Simulation summary

Task: estimate the r2SCAN+rVV10 result for the band of the antisymmetric C-H stretch of CH3 bonded to N (the higher in wavenumber of 2 such; 3 modes per cell) at the reacting site after the step O-H* + HfCp(NMe2)3 → O-Hf(C5H5)(NMe2)2* + HNMe2 on α-cristobalite SiO2(101) with 4.9 single silanols per nm² (1.6 nm² cell) (remark: not checked against measurements; the product may have lower forms).
Answer: IR band intensity per simulation cell (electric field along the surface normal) 5.0 km/mol

Q: What does RPBE//rev-vdW-DF2 give for antifluorite diiridium phosphide (remark: not checked against measurements)?
A: The enthalpy of formation at 298 K from solid Ir and black phosphorus (harmonic approximation) is -0.394 eV/atom.

Q: What does DD-PBE0 on HSE06 geometries give for the complex formed by a silicon vacancy defect and carbon at the silicon position in zinc-blende SiGe (an ordered alloy, charge +1, spin 1/2, about Cs symmetry, nucleus: Si with 4 Ge at 2.39 to 2.44 Å, 5.63 Å from the atom with the most spin) (remark: sensitive to the k-mesh; the isotropic part lacks core polarization)?
A: The A_iso(²⁹Si) is -14.1 MHz and the axial component b of the ²⁹Si hyperfine tensor (A∥ = a + 2b) is -2.59 MHz.

Q: What does rev-vdW-DF2 give for CH3C(CH3)CH3* → CH3C(CH2)CH3* + H* on Ru(0001) (remark: the saddle is mainly another motion than the bond's breaking)?
A: The carbon-hydrogen distance in the activated complex (bond being broken) is 1.16 Å, the imaginary frequency of the transition state (magnitude, rigid slab) is 170 cm^-1, the q_Bader(ads) at the TS is -0.13 e and the E_ZPE(TS) − E_ZPE(IS) is -0.05 eV.

Q: What does HSE06 hybrid DFT give for zinc at the lithium position in ferroelectric lithium metaniobate (R3c, rhombohedral) (remark: this method missed its lab check on levels)?
A: The full width at half maximum of the emission band at room temperature for hole capture at charge 0 is 0.60 eV.

Q: What does B3LYP-D4/C-PCM give for the aqueous cleavage of the Si-O bond of SiH(OH)2-OSiH3 (a cluster model of hydrogen silsesquioxane) by H3PO4 (3 further explicit waters, etchant at 1 mol/L, associative path) (remark: this method missed its lab check)?
A: The Gibbs energy change at 25 °C on going from the structure at the foot of the ωB97M-V barrier to the one at its top is 69.9 kJ/mol.

Q: What does harmonic transition-state theory on RPBE//rev-vdW-DF2 give for HCN* dissociation to CN* + H* over Si-terminated TiSi(210) (lattice constants b < c < a)?
A: The log10 of the forward rate constant in s⁻¹ at 200 °C is 3.9, the log10 of the forward rate constant in s⁻¹ at 300 °C is 5.6, the log10 of the forward rate constant in s⁻¹ at 400 °C is 6.7, the lg(k_rev/s⁻¹) at 300 °C, site-normalised, unit coverages is 7.6 and the log10 of the reaction probability per incident gas molecule at 300 °C is -3.7.

Task: estimate the ωB97M-V//ωB97X-D3(BJ) result for the gas-phase dissociation SnF4(PMe3) → SnF3(PMe3) + F (remark: not checked against measurements).
Answer: BDE at 0 K 4.87 eV

Q: What does transition-state theory on HSE06-D3(BJ)//r2SCAN+rVV10 give for the reaction Ru(tmm)(CO)3 → Ru(tmm)(CO)2* + CO (Ru(tmm)(CO)3 = tricarbonyl(trimethylenemethane)ruthenium) at a full inhibitor layer of trimethoxy(propyl)silane (bound by Si(nPr)(OMe)3 + H* → SiC5H13O2* + CH4O; 2.3 per nm²) on hydroxylated monoclinic ZrO2(-111) with 4.5 bridging OH nm⁻² (supercell area 1.33 nm², p_gas = 10 Pa) (remark: not checked against measurements; from a constrained structure, not a true saddle; with estimated vibrations)?
A: The log10 of the rate constant from the adsorbed state in s⁻¹ at 250 °C is -41.2.

Q: What does r2SCAN+rVV10 give for GaN(10-10) with one OH on each top Ga and one H on each top N, with adsorbed H2S (molecularly adsorbed at 1.01 per nm²)?
A: The smallest H-acceptor separation among adsorbate-donated S-H···O hydrogen bonds is 2.03 Å and the largest change in S-H bond length on adsorption is 0.019 Å.

Q: What does scalar-relativistic MP2 give for an isolated pair of neutral La and Au atoms (lowest electronic state found, relative to the separate atoms) (remark: not checked against measurements)?
A: The interatomic potential energy U(r) at r = 1 Å is 345.8 eV, the interatomic potential energy U(r) at r = 1.1 Å is 215.8 eV, the interatomic potential energy U(r) at r = 1.2 Å is 136.0 eV, the interatomic potential energy U(r) at r = 1.3 Å is 86.27 eV, the interatomic potential energy U(r) at r = 1.4 Å is 54.79 eV and the interatomic potential energy U(r) at r = 1.5 Å is 34.53 eV.

Q: What does RPBE//rev-vdW-DF2 give for dissociation of adsorbed AlBrCl3 into adsorbed AlCl3 and an adsorbed Br atom on Al-terminated γ-TiAl(110)?
A: The activation energy (Ea) relative to the adsorbed reactant state is 0.70 eV.

Q: What does binary-encounter-Bethe (BEB) theory on Hartree-Fock orbitals with an ωB97M-V threshold give for gaseous TaO2F (name: fluorodioxotantalum) (remark: not checked against measurements; Hartree-Fock's electronic state may differ from DFT's)?
A: The ionization rate constant Kiz for Maxwellian electrons at Te = 2 eV is 7.9e-17 m³/s, the ionization rate constant Kiz for Maxwellian electrons at Te = 3 eV is 8.4e-16 m³/s, the ionization rate constant Kiz for Maxwellian electrons at Te = 5 eV is 6.8e-15 m³/s and the ionization rate constant Kiz for Maxwellian electrons at Te = 10 eV is 4.2e-14 m³/s.

Task: estimate the HSE06+rVV10 on r2SCAN+rVV10 geometries result for one Bi atom on free-standing graphene with a divacancy whose 4 rim atoms are replaced by N and O in turn (remark: not checked against measurements; the highest hop lies on one face, not in the crossing).
Answer: penetration barrier through the sheet from the landing site 1.80 eV

Q: What does r2SCAN+rVV10 on r2SCAN geometries give for an added Co atom in a-HfO2 (net charge -1, Fermi energy at midgap, cell average over ground-state sites) (remark: not checked against measurements; a learned potential made the glass; the glass settled further in some cells)?
A: The dissolution energy relative to bulk Co is 3.27 eV and the solution energy relative to a free Co atom is -1.62 eV.

Q: What does HSE06 on r2SCAN geometries give for a Zn atom (bonded to 5 O; 2.53 Å from the defect) at interstitial H (charge -1; as H on metal; nearest metals Ga at 1.6 Å, Zn at 1.8 Å, Zn at 2.5 Å, Ga at 2.6 Å and Zn at 2.7 Å) in amorphous InGaZnO4 cooled from the melt at 3 K/ps (remark: such values missed their lab check; a learned potential made the glass; usually not the lowest form at this charge)?
A: The ⁶⁷Zn quadrupole coupling constant (C_Q) is 17.3 MHz.

Task: estimate the PBEsol + harmonic transition-state theory on rescaled r2SCAN geometries and vibrations result for C migration by the interstitial mechanism in Ti (P63/mmc) (in the fastest direction, within the (001) plane) (remark: the same calculation in r2SCAN missed its lab check on diffusivities).
Answer: base-10 logarithm of the diffusivity D (m²/s) at 100 °C -29.3, base-10 logarithm of the diffusivity D (m²/s) at 400 °C -18.9, base-10 logarithm of the diffusivity D (m²/s) at 800 °C -14.1, activation energy for diffusion from the Arrhenius slope at 400 °C 1.73 eV and base-10 logarithm of the Arrhenius prefactor for diffusion in m²/s at 400 °C -5.9

Q: What does PBE0-D3(BJ)/SMD//B3LYP-D4 with no outer waters give for the solution-phase equilibrium C6H4N3⁻ + [Hg(H2O)6]²⁺ ⇌ [Hg(C6H5N3)(OH)(H2O)2]⁺ + 3 H2O (solvent: water) (ligand, in any protonation state: benzotriazole) (remark: the same calculation in ωB97M-V/SMD missed its lab check; the method's mean absolute error on like measurements is 8.8 log units)?
A: The log K for binding at 25 °C is 20.7.

Q: What does HSE06 on r2SCAN+rVV10 geometries give for monoclinic (P21/c) Hf0.5Zr0.5O2 with La on 6.25% of the cation sites and compensating vacancies on 1.56% of the O sites (clamped to the polar phase's (001) plane at -2% biaxial strain, in its own lowest orientation, one quasi-random Hf15Zr15La2O63 cell) (remark: not checked against measurements)?
A: The E_HOMO − E_HOMO(polar Pca2_1 film), anion-aligned is -0.02 eV and the conduction band minimum relative to that of the polar Pca21 film (aligned at the anions) is -0.07 eV.

Task: estimate the ωB97M-V//ωB97X-D3(BJ) result for gaseous ZnMe(hfac) (name: (hexafluoroacetylacetonato)(methyl)zinc).
Answer: contribution of carbon 2p atomic orbitals to the molecular orbital that loses an electron on vertical ionization 56 %, contribution of oxygen 2p atomic orbitals to the molecular orbital that loses an electron on vertical ionization 39 %, share of the vertical-ionization hole orbital not accounted for by the isolated atoms' occupied shells 4 % and root-mean-square (RMS) radius of the orbital from which the electron is removed in vertical ionization 1.7 Å

Task: estimate the HSE06 on r2SCAN geometries result for Si3Ge (P-4m2) with As on 4.17% of the Si sites (1.5×10²¹ cm⁻³) (ordered alloy, periodic array of neutral dopants, site beside 2 Si and 2 Ge, at the undoped r2SCAN lattice, site symmetry mm2, no spin-orbit coupling) (remark: not checked against measurements; another form is close in energy, and other methods may prefer it).
Answer: rigid-band Fermi level above the CBM of the pristine host at the same electron density 0.540 eV and density of states at the Fermi energy for a rigid-band model of the pristine host with equal electron density 6.8e+21 per eV per cm³

Task: estimate the r2SCAN+rVV10 result for the reaction Ti-O + H2O → Ti-OH + H-O of one molecule with one Ti-O bond in glassy TiSi2O6 (at one typical 1.81 Å bond of the attacked TiO4 unit, leaving O attached to 1 Si and 1 Ti, its other bond at 155° to this one) (remark: barely checked against measurements; a learned potential made the glass; other bonds change too; probably about 0.2 eV too low, to judge by coupled cluster on molecules; the search is unsure in glasses with a metal; the attacked bond doesn't fully break).
Answer: reaction barrier measured from the molecule's most stable state beside the bond 0.80 eV

Q: What does r2SCAN+rVV10 give for the reaction Al-O + HBr → Al-Br + H-O of one molecule with one Al-O bond in glassy Al2O3 (in the product formed at one 1.77 Å bond chosen for its low-lying saddle point, between the attacked Al (bonded to 4 O) and the leaving O (bonded to 3 Al, at 91° and 138° to the bond)) (remark: a learned potential made the glass; other bonds change too; the molecule falls apart with no barrier; the attacked bond doesn't fully break)?
A: The internuclear distance r between the attacked aluminum and the leaving oxygen is 1.85 Å, the interatomic distance from the attacked Al center to the Br of the reacting molecule is 2.62 Å, the separation of the migrating hydrogen from the molecule-derived bromine is 2.39 Å and the O(leaving)–H(transferred) distance is 0.98 Å.

Q: What does B2GP-PLYP-D3(BJ)//ωB97X-D3(BJ) give for the gas-phase dissociative ionization e⁻ + CH2(SiMe3)2 → CH2SiMe3 + SiMe3⁺ + 2 e⁻ (parent molecule: bis(trimethylsilyl)methane) (remark: not checked against measurements)?
A: The Eth (thermochemical, 0 K) is 10.05 eV.

Q: What does RPBE on rescaled rev-vdW-DF2 geometries give for Ru-doped stepped Rh(211) (one dopant atom on the Rh site 2.2 Å below the surface) (remark: the same calculation in rev-vdW-DF2 missed its lab check on pure metals)?
A: The Ru-for-Rh substitution energy vs. solid ruthenium and rhodium is 0.01 eV and the E_segr from a like site at 4.5 Å depth to this site (negative if exothermic) is -0.04 eV.

Task: estimate the ωB97X-D3(BJ) result for the gas-phase oxidative addition Pt(CH3)2(cod) + SiH2Cl2 → PtH(SiHCl2)(CH3)2(cod) (cod: 1,5-cyclooctadiene).
Answer: Hirshfeld charge on Pt in the product 0.38 e

Task: estimate the HSE06 hybrid DFT result for interstitial O in amorphous In-Ga-Zn oxide (In:Ga:Zn = 2:1:3) (at a site where it rests at charge 0 as a peroxide ion, with O bonded to Zn at 1.95 Å, Zn at 2.13 Å, In at 2.24 Å, and O bonded to Zn at 2.02 Å, Ga at 2.16 Å, Zn at 2.47 Å, Fermi level at the conduction band minimum, against ½O2) (remark: a learned potential made the glass; not checked against measurements, and a related check on crystals missed; one site in one model; includes a lasting rearrangement of the glass).
Answer: formation energy of the defect in the -2 charge state -0.31 eV

Task: estimate the DFT (PBEsol) result for the band of the torsion of CH3 bonded to N (mixed with the skeletal bend at Hf bonded to three N and O; 2 modes per cell) at the reacting site after the step O-H* + Hf(NMe2)4 → O-Hf(NMe2)3* + HNMe2 on fully passivated Ge(100)-2×1 with one OH on each dimer atom along one side of the row and one H on each along the other (1.3 nm² surface cell) (remark: not checked against measurements; the product may have lower forms).
Answer: IR band intensity per simulation cell (electric field along the surface normal) 0.0 km/mol

Task: estimate the r2SCAN meta-GGA result for an O atom (bonded to 1 In and 2 Ga; 2.07 Å from the defect) at interstitial H (charge -1; as a hydroxyl; nearest metals In at 2.6 Å, In at 2.7 Å, Ga at 2.8 Å, In at 2.8 Å and In at 3.0 Å) in amorphous In-Ga oxide (In:Ga = 1:1) (remark: not checked against measurements; a learned potential made the glass; the structure isn't a minimum in HSE06; metals trap two of the electrons, and in HSE06 such forms are almost never as stable as charge +1; includes a lasting rearrangement of the glass; without the cell's charged background, about 0.2 eV higher per unit of positive charge; with the core hole its sign may differ).
Answer: O 1s XPS binding energy shift (initial-state approximation) referenced to the mean of all O sites in the defect-free film 0.37 eV and O 1s binding energy shift in the initial-state approximation, relative to the same atom without the defect 0.32 eV

Q: What does rev-vdW-DF2 give for the surface step H2O* + Cl* ⟶ HCl* + OH* on NiSi2(111) terminated by Si (remark: not checked against measurements)?
A: The ΔE of reaction with adsorbates at infinite separation is 0.23 eV.

Q: What does transition-state theory on r2SCAN on r2SCAN+rVV10 geometries give for one H2O molecule in amorphous silicon oxycarbide with 9% C and no H (modelled as Si42C10O64) (remark: not checked against measurements; the glass is a bond-switching model; may hold only below about 10^1 Pa; for the intact gas, which may also react with the glass; uncertain by an order of magnitude or more; a real film may be far more permeable; in some cells the gas only turns or shifts at the saddle, or the top is approximate, as no saddle converged)?
A: The common logarithm of the infinite-dilution permeability in mol m⁻¹ s⁻¹ Pa⁻¹ at T = 25 °C (median of 5 supercells) is -19.7.

Task: estimate the r2SCAN meta-GGA result for silver diffusion by exchange with a vacancy in TaC (tantalum(IV) carbide) (Fm-3m, cubic) (C-site substitutional–vacancy pair, vacancy also on the C site).
Answer: net atomic charge of Ag from Bader analysis, lowest-energy state -0.85 e, local magnetic moment on Ag in the most stable configuration 0.0 μB, relaxation volume in the lowest-energy state 13.4 Å3, shortest Ag-Ta distance in the lowest-energy state 2.50 Å and shortest Ag-C distance in the lowest-energy state 3.15 Å